[GGA-PBE] Si6CGe5 in P3m1, Sb substituting for Ge (site 1 of 5), 1 in 15: a-axis length = 3.860 Å, unit-cell parameter c = 18.87 Å, average of the 4 shortest interatomic distances from the doping site = 2.571 Å, ΔV_atom/V_atom = 1.551 %
[r²SCAN] ordered Cd0.5Zn0.5O in R3m: a-axis length = 3.374 Å, unit-cell parameter c = 17.08 Å
[GGA-PBEsol] Al5NiW2 in P4/mmm: a-axis length = 3.742 Å, unit-cell parameter c = 8.158 Å
[GGA-PBE] Co6MoTa in P4/mmm, Nb at the Mo position, 1 in every 4 substituted: a-axis length = 3.614 Å, unit-cell parameter c = 7.229 Å, average of the 12 shortest interatomic distances from the doping site = 2.562 Å, ΔV_atom/V_atom = 0.334 %
[DFT-LDA] Co3NiSi8 in Pmmm: a-axis length = 3.734 Å, lattice constant b = 5.306 Å, unit-cell parameter c = 7.496 Å
[GGA-PBE] Cr in Im-3m, Fe substituting for Cr, 1 in 32: a-axis length = 2.845 Å, average of the 8 shortest interatomic distances from the doping site = 2.477 Å
[GGA-PBE] ordered Ga0.5Al0.5Sb in Cm: a-axis length = 7.610 Å, lattice constant b = 4.401 Å, unit-cell parameter c = 7.608 Å, density ρ = 4.699 g/cm3, average nearest-neighbor distance = 2.691 Å, average bond length from Sb to its 4 closest atoms = 2.693 Å
[r²SCAN] γ-CuBr in F-43m, I substituting for Br, 1 in 16: a-axis length = 5.679 Å, average of the 4 shortest interatomic distances from the doping site = 2.555 Å, ΔV_atom/V_atom = 1.188 %
[GGA-PBEsol] B2 ClCs: a-axis length = 4.068 Å, density ρ = 4.152 g/cm3, average nearest-neighbor distance = 3.523 Å, minimum distance between any two atoms = 3.523 Å; vs lab value: a = 4.118 Å (ClCs type), density = 3.988 g/cm³ (ClCs structure, 298 K, X-ray density, X-ray diffraction)
[GGA-PBEsol] 4H-Ge, Ga substitutional (site 1 of 2), 1 in every 32 substituted: a-axis length = 4.008 Å, unit-cell parameter c = 13.18 Å, average of the 4 shortest interatomic distances from the doping site = 2.433 Å, ΔV_atom/V_atom = -0.391 %
[GGA-PBEsol] SnGe7 in R3m, Ga substituting for Sn, 1 in 4: a-axis length = 4.069 Å, unit-cell parameter c = 40.12 Å, average of the 4 shortest interatomic distances from the doping site = 2.441 Å, ΔV_atom/V_atom = -1.629 %
[GGA-PBE] B3InP2Sb2 in Pm, Se at the Sb position (3-fold site), with 25% selenium: a-axis length = 5.553 Å, lattice constant b = 3.296 Å, unit-cell parameter c = 8.258 Å, average of the 2 shortest interatomic distances from the doping site = 2.028 Å, ΔV_atom/V_atom = -0.761 %